Compound & Case & Functional & Remark & E$_{B}$(Pt 4f7/2) (E$_{F}$ = 0, calibrated to one experimental line) [eV] & XPS chemical shift of Pt 4f7/2 from the substrate component [eV] \\
\hline
bare Pt(111) surface & surface Pt atom (bonded to 9 Pt, and to O of the adsorbate; 0.1 Å above the adsorbate-free surface's top heavy atom; one of 3 alike) beside reacted N2O (split into N2 (on Pt) and O (on Pt)), adsorbate coverage of 0.94 per nm² & PBEsol ΔSCF on r²SCAN+rVV10 geometries & other products may be lower & 71.15 & 0.09 \\